With DFT (r2SCAN), we obtain for an In atom (with a share of the trapped electrons; neighbours O at 2.19, 2.20, 2.21 and 2.21 Å; nearest metal Zn at 2.62 Å; 3.95 Å from the defect) at interstitial H (charge -1; as a hydroxyl; nearest metals Zn at 2.5 Å, In at 2.6 Å, In at 2.6 Å, Zn at 2.7 Å and In at 2.9 Å) in non-crystalline In-Zn oxide of metal composition In:Zn = 2:1 (remark: a learned potential made the glass; it may ionize in a larger cell; metals trap two of the electrons, and in HSE06 such forms are almost never as stable as charge +1; includes a lasting rearrangement of the glass) a gain of s electrons in the atom's sphere (relative to the same atom without the defect) of 0.13.

Calculations on an In atom (with a share of the trapped electrons; neighbours O at 2.05, 2.16, 2.40 and 2.50 Å; nearest metal In at 2.78 Å; 4.28 Å from the defect) at interstitial H (charge -1; as a hydroxyl; nearest metals Ga at 2.4 Å, Ga at 2.6 Å, In at 2.6 Å, Ga at 2.7 Å and In at 3.0 Å) in non-crystalline In-Ga oxide of metal composition In:Ga = 1:2 with DFT (r2SCAN) (remark: a learned potential made the glass; metals trap two of the electrons, and in HSE06 such forms are almost never as stable as charge +1) yield a gain of s electrons in the atom's sphere (relative to the same atom without the defect) of 0.22.

Calculations on a Ga atom (with a share of the trapped electrons; neighbours O at 1.89, 1.94 and 2.00 Å; nearest metal Ga at 2.41 Å; 2.54 Å from the defect) at interstitial H (charge -1; as a hydroxyl; nearest metals Zn at 2.5 Å, Ga at 2.5 Å, Ga at 2.6 Å, Ga at 2.6 Å and Ga at 2.8 Å) in non-crystalline Ga-Zn oxide of metal composition Ga:Zn = 5:1 with DFT (r2SCAN) (remark: a learned potential made the glass; metals trap two of the electrons) yield a gain of s electrons in the atom's sphere (relative to the same atom without the defect) of 0.15.

With DFT (r2SCAN), we obtain for an In atom (with a share of the trapped electrons; neighbours O at 2.17, 2.24, 2.27, 2.28 and 2.42 Å; nearest metal Zn at 2.87 Å; 4.22 Å from the defect) at interstitial H (charge -1; as a hydroxyl; nearest metals Zn at 2.3 Å, Zn at 2.4 Å, Ga at 2.7 Å, Zn at 2.9 Å and Ga at 3.0 Å) in amorphous In-Ga-Zn-O (In:Ga:Zn = 2:1:3) (remark: a learned potential made the glass; it may ionize in a larger cell; metals trap two of the electrons, and in HSE06 such forms are almost never as stable as charge +1) a gain of s electrons in the atom's sphere (relative to the same atom without the defect) of 0.11.

With DFT (r2SCAN), we obtain for a Ga atom (with a share of the trapped electrons; neighbours O at 1.84, 1.87 and 1.88 Å; nearest metal In at 2.60 Å; 2.95 Å from the defect) at an O vacancy holding one H (charge -1; as H on metal; the missing O was bonded to 3 In and 1 Zn; nearest metals In at 2.0 Å, Zn at 2.2 Å, In at 2.3 Å, In at 2.3 Å and Ga at 3.0 Å) in amorphous In-Ga-Zn oxide (In:Ga:Zn = 3:1:1) (remark: a learned potential made the glass; it may ionize in a larger cell; metals trap two of the electrons, and in HSE06 such forms are almost never as stable as charge +1; includes a lasting rearrangement of the glass) a gain of s electrons in the atom's sphere (relative to the same atom without the defect) of 0.14.

Calculations on a Zn atom (with a share of the trapped electrons; neighbours O at 2.02, 2.03 and 2.24 Å; nearest metal Zn at 2.45 Å; 3.75 Å from the defect) at interstitial H (charge -1; as a hydroxyl; nearest metals Ga at 2.4 Å, Zn at 2.6 Å, Zn at 2.7 Å, Zn at 2.8 Å and Zn at 2.8 Å) in non-crystalline Ga-Zn oxide of metal composition Ga:Zn = 1:5 with DFT (r2SCAN) (remark: a learned potential made the glass; metals trap two of the electrons, and in HSE06 such forms are almost never as stable as charge +1; includes a lasting rearrangement of the glass) yield a gain of s electrons in the atom's sphere (relative to the same atom without the defect) of 0.09.

With DFT (r2SCAN), we obtain for an In atom (with a share of the trapped electrons; neighbours O at 2.06, 2.08, 2.29, 2.29 and 2.55 Å; nearest metal In at 2.83 Å; 2.67 Å from the defect) at interstitial H (charge -1; as a hydroxyl; nearest metals Ga at 2.5 Å, In at 2.6 Å, In at 2.7 Å, Ga at 2.8 Å and In at 3.5 Å) in amorphous In-Ga oxide (In:Ga = 2:1) (remark: a learned potential made the glass; it may ionize in a larger cell; metals trap two of the electrons, and in HSE06 such forms are almost never as stable as charge +1) a gain of s electrons in the atom's sphere (relative to the same atom without the defect) of 0.07.

With DFT (r2SCAN), we obtain for an In atom (with a share of the trapped electrons; neighbours O at 2.19, 2.23, 2.25 and 2.26 Å; nearest metal Ga at 2.61 Å; 1.61 Å from the defect) at an O vacancy (charge 0; the missing O was bonded to 1 In and 2 Ga; nearest metals In at 1.6 Å, Ga at 1.7 Å, Ga at 2.2 Å, Zn at 3.4 Å and Zn at 3.5 Å) in amorphous In-Ga-Zn-O (In:Ga:Zn = 2:1:1) (remark: a learned potential made the glass) a gain of s electrons in the atom's sphere (relative to the same atom without the defect) of 0.14.

With DFT (r2SCAN), we obtain for an In atom (with a share of the trapped electrons; neighbours O at 2.10, 2.19 and 2.26 Å; nearest metal In at 3.26 Å; 1.86 Å from the defect) at an O vacancy (charge 0; the missing O was bonded to 4 In; nearest metals In at 1.9 Å, In at 2.3 Å, In at 2.5 Å, In at 2.7 Å and Zn at 3.1 Å) in amorphous In-Zn oxide (In:Zn = 5:1) (remark: a learned potential made the glass; it may ionize in a larger cell) a gain of s electrons in the atom's sphere (relative to the same atom without the defect) of 0.16.

With DFT (r2SCAN), we obtain for an In atom (with a share of the trapped electrons; neighbours O at 2.19, 2.22, 2.40 and 2.44 Å; nearest metal Zn at 2.94 Å; 1.94 Å from the defect) at an O vacancy with one H 2.2 Å away (charge -1; as H on metal; the missing O was bonded to 1 In and 3 Zn; the metals nearest to the vacant site are Zn at 1.5 Å, In at 1.9 Å, Zn at 2.4 Å, Zn at 2.5 Å and Zn at 3.7 Å) in amorphous In-Ga-Zn-O (In:Ga:Zn = 2:1:2) (remark: a learned potential made the glass; metals trap two of the electrons, and in HSE06 such forms are almost never as stable as charge +1) a gain of s electrons in the atom's sphere (relative to the same atom without the defect) of 0.18.

With DFT (r2SCAN), we obtain for a Zn atom (with a share of the trapped electrons; neighbours O at 1.95, 2.00 and 2.27 Å; nearest metal Ga at 2.35 Å; 2.57 Å from the defect) at interstitial H (charge -1; as a hydroxyl; nearest metals Zn at 2.6 Å, In at 2.7 Å, Ga at 3.4 Å, Ga at 3.5 Å and Zn at 3.6 Å) in low-density amorphous InGaZnO4 (5.24 g/cm³) (remark: a learned potential made the glass; metals trap two of the electrons, and in HSE06 such forms are almost never as stable as charge +1; includes a lasting rearrangement of the glass) a gain of s electrons in the atom's sphere (relative to the same atom without the defect) of 0.08.

Calculations on an In atom (with a share of the trapped electrons; neighbours O at 2.13, 2.20, 2.22 and 2.37 Å; nearest metal In at 2.88 Å; 4.44 Å from the defect) at interstitial H (charge -1; as a hydroxyl; nearest metals In at 2.5 Å, Ga at 2.7 Å, In at 2.8 Å, In at 2.8 Å and In at 3.1 Å) in non-crystalline In-Ga oxide of metal composition In:Ga = 3:1 with DFT (r2SCAN) (remark: a learned potential made the glass; metals trap two of the electrons, and in HSE06 such forms are almost never as stable as charge +1) yield a gain of s electrons in the atom's sphere (relative to the same atom without the defect) of 0.11.